DFT results

crystal; space group; theory; result
Co3Nb2Ru; R-3m; MACE-MPA-0 (machine-learned potential); "arithmetic mean of the Voigt and Reuss shear moduli 76.71 GPa; E_VRH 209.3 GPa; single-crystal elastic constant C11 356.6 GPa; single-crystal elastic constant C12 205.9 GPa; single-crystal elastic constant C13 202.7 GPa; single-crystal elastic constant C33 379.2 GPa"
FrKCuAuTe2; P3m1; PET-MAD-S 1.6 (machine-learned potential); "arithmetic mean of the Voigt and Reuss shear moduli 14.62 GPa; E_VRH 37.47 GPa; single-crystal elastic constant C11 68.88 GPa; single-crystal elastic constant C12 32.50 GPa; single-crystal elastic constant C13 13.66 GPa; single-crystal elastic constant C33 30.41 GPa"
ordered Cd0.5Zn0.5S0.25Te0.75; R3m; PET-OMat-S (machine-learned potential); "arithmetic mean of the Voigt and Reuss shear moduli 15.16 GPa; E_VRH 40.38 GPa; single-crystal elastic constant C11 58.22 GPa; single-crystal elastic constant C12 30.62 GPa; single-crystal elastic constant C13 26.20 GPa; single-crystal elastic constant C33 81.07 GPa"
Pd7Ag; Fm-3m; PET-OMAD-S (machine-learned potential); "arithmetic mean of the Voigt and Reuss shear moduli 38.74 GPa; E_VRH 108.7 GPa; single-crystal elastic constant C11 209.0 GPa; single-crystal elastic constant C12 174.8 GPa; single-crystal elastic constant C44 66.33 GPa; ν (Hill average) 0.403"